Computed values

r2SCAN+rVV10 gives HfO2:(Ba,W) in the polar Pca2₁ phase, on 6.25% and 6.25% of cation sites respectively (stress-free, Hf28Ba2W2O64 SQS supercell, one configuration) an effective coordination number (ECN) of Ba of 7.0, a mean bond length around Ba of 2.498 Å, an effective coordination number (ECN) of Hf of 6.5, a mean bond length around Hf of 2.130 Å, an effective coordination number (ECN) of W of 6.0 and a mean bond length around W of 1.959 Å.
r2SCAN+rVV10 predicts that Ba-doped polar orthorhombic HfO2 (Pca2₁) with Ba on 6.25% of cation sites and charge-compensating vacancies on 3.12% of O sites ((111) film, +2% biaxial strain, one Hf30Ba2O62 SQS) has an effective coordination number (ECN) of Ba of 7.3, a mean bond length around Ba of 2.638 Å, an effective coordination number (ECN) of Hf of 6.4, a mean bond length around Hf of 2.128 Å, an effective coordination number (ECN) of O of 3.2 and a mean bond length around O of 2.131 Å.
r2SCAN+rVV10 gives antipolar orthorhombic (Pbca) Hf0.5Zr0.5O2 doped with 6.25 cat.% Ba, charge-compensated by oxygen vacancies on 3.12% of the O sites (epitaxial constraint: polar phase (001), biaxial strain -2%, orientation of lowest energy for this phase, 1 SQS, Hf15Zr15Ba2O62) an effective coordination number (ECN) of Ba of 7.1, a mean bond length around Ba of 2.639 Å, an effective coordination number (ECN) of Hf of 6.6, a mean bond length around Hf of 2.125 Å, an effective coordination number (ECN) of Zr of 6.5 and a mean bond length around Zr of 2.142 Å.
r2SCAN+rVV10 predicts that Ba-doped polar orthorhombic ZrO2 (Pca2₁) with Ba on 6.25% of cation sites and charge-compensating vacancies on 3.12% of O sites (epitaxial constraint: polar phase (001), biaxial strain +2%, orientation of lowest energy for this phase, 1 SQS, Zr30Ba2O62) has an effective coordination number (ECN) of Ba of 6.7, a mean bond length around Ba of 2.626 Å, an effective coordination number (ECN) of Zr of 6.4, a mean bond length around Zr of 2.143 Å, an effective coordination number (ECN) of O of 3.2 and a mean bond length around O of 2.144 Å.